DFT results

Calculations on a neutral zinc-on-magnesium antisite defect (Zn(Mg)) in MgCdZnO3 in #115 (simulation box of 48 atoms) with DD-PBE0 yield a computed largest eigenvalue gap in the neighborhood of the Fermi level of 2.800 eV and a computed E_gap (HOMO-LUMO) of 2.800 eV.
Calculations on selenium at the tellurium position (Se(Te)) in Cu3NiTe4 in #215 (1/16 substitution) with PET-OMat-S (machine-learned potential) yield a substitution energy E_sub of -0.22 eV.
Calculations on the Ca2Pd2Au3(100) surface in #12 (13.4 Å thick film) with r2SCAN+SOC yield an electronic DOS in a window of about ±0.2 eV centered on the Fermi energy of 0.349 states/eV per atom.
With optPBE-vdW, we obtain for SiSb2Te4 in R-3m a bulk modulus of 27 GPa.
Calculations on neutral interstitial calcium (Ca(i)) in Ca2Pt3InAl4 in #115 (simulation box of 30 atoms) with DFT (r2SCAN) yield a greatest distance moved by any host atom of 1.029 Å.
With DFT-PBEsol, we obtain for cobalt at the iron position (Co(Fe)) in Ti2MnFePt2Al2 in #115 (1/4 substitution) a lattice parameter a of 4.237 Å, a cell length c of 6.001 Å, a mean distance between the dopant and its 8 nearest neighbours of 2.600 Å and a relative change in mean atomic volume of 0.175 %.
Calculations on Co substituting for Ti (7-fold site) in Ti5Te4 in I4/m (1 in 15) with DFT (LDA) (remark: doubtful: it includes the strain energy of another functional's geometry) yield a substitution energy E_sub of 1.58 eV.
Calculations on indium at the magnesium position (In(Mg)) in MgYCu in #57 (1/8 substitution) with MACE-MPA-0 (machine-learned potential) yield a substitution energy E_sub of -0.70 eV.